Computed values

## zirconium(IV) chloride (No. 13)
GLLB-SC results
remark: doubtful
hole mass (harmonic mean over directions): 1.956 m_e

## Cs2AgAlBr6 (No. 225)
LDA results
remark: doubtful
hole mass (harmonic mean over directions): 0.592 m_e

## Na2Zn2O3 (No. 96), +2% biaxial strain in the (100) plane
r2SCAN results
hole mass (harmonic mean over directions): 0.959 m_e
energy relative to the unstrained cell: 3.942 meV/atom
mean in-plane stress, positive in tension: 2.425 GPa

## YSc2Ga3N6 (No. 5), on the lattice of YSc2Al3N6
PBEsol results
hole mass (harmonic mean over directions): 0.457 m_e

## Cs2RbInF6 (No. 225), -4.5% uniaxial strain along [111]
PBE+D3(BJ) results
remark: doubtful
hole mass (harmonic mean over directions): 1.886 m_e

## In2Ga2AlN5 (No. 44)
PBE results
hole mass (harmonic mean over directions): 0.287 m_e

## PbSnBr2I2 (No. 6)
LDA results
remark: doubtful
hole mass (harmonic mean over directions): 2.428 m_e

## PbHgSe2, sheet, -1.5% biaxial strain in its plane
PBEsol results
hole mass (harmonic mean over directions): 0.116 m_e
energy relative to the unstrained cell: 3.665 meV/atom
mean in-plane stress, positive in tension: -0.980 N/m